monoclinic Ba3SnP3(001) surface [P2_1/c], Ba-terminated, with Ba and Sn beneath by r²SCAN+rVV10 -> outward displacement of the outermost Ba atoms relative to the slab centre -0.11 Å
orthorhombic AlOCl(010) surface [Pca2_1], Cl-terminated, with Al beneath, from the bulk band edges by hybrid DFT (HSE06) -> conduction band minimum below the vacuum level 3.38 eV
tetragonal FeCo3Al4 [P4/mmm], neutral V_Fe, Fe-rich by DFT (r2SCAN) -> formation energy before geometry optimization 1.02 eV, change in total magnetic moment 2 μ_B
TaVO5 [P21/c], V vacancy, site 4e at 0.15 0.74 0.56, in the growth that favours it most by r²SCAN with HSE06 band edges -> formation energy (charge -4, Fermi level at VBM) 16.76 eV, formation energy (charge -5, Fermi level at VBM) 18.79 eV
orthorhombic SrSn2Se3(101) surface [Immm], SnSe-terminated, with SrSe beneath by r²SCAN+rVV10 -> outward displacement of the outermost Se atoms relative to the slab centre -0.13 Å, outward displacement of the outermost Sn atoms relative to the slab centre -0.26 Å
orthorhombic YB3O6 [Ibam], O_i, in the growth that favours it most by r²SCAN with HSE06 band edges (remark: further charges may be stable) -> formation energy (charge 0, Fermi level at VBM) 3.00 eV, formation energy (charge -1, Fermi level at VBM) 4.58 eV, formation energy (charge -2, Fermi level at VBM) 6.78 eV
Ni0.238Co0.762Si2 [Fm-3m], random alloy by DFT (r2SCAN) -> heat of formation -0.42 eV/atom
TaS2Br2 [P-1] by r²SCAN+rVV10 -> exfoliation energy (E_exf) 14.4 meV Å⁻², per-atom exfoliation energy 54 meV/atom, ionisation energy of the monolayer 5.64 eV
orthorhombic La2MgZnTe5 [Cmc2_1], Mg_Zn, in the growth that favours it most by r²SCAN+rVV10 with HSE06 band edges -> formation energy (charge 0, Fermi level at VBM) 0.21 eV
triclinic Cr4Al11 [P-1], neutral V_Al, site 2i at 0.06 0.8 0.33, Al-rich by DFT (r2SCAN) -> formation energy before geometry optimization 1.86 eV, change in total magnetic moment 0.0 μ_B
orthorhombic Ba4Ti3O10 [Fmm2], V_Ti, site 8c at 0 0.14 0.49 by r²SCAN with HSE06 band edges (remark: further charges may be stable) -> transition level ε(+2/0) measured from the VBM 0.93 eV, transition level ε(+2/0) measured down from the CBM 2.91 eV, transition level ε(-3/-4) measured from the VBM 1.69 eV, transition level ε(-3/-4) measured down from the CBM 2.16 eV
Pd5InAs [P4/mmm], (001) surface, ending in 2 Pd over PdIn by DFT (r2SCAN) -> workfunction 4.85 eV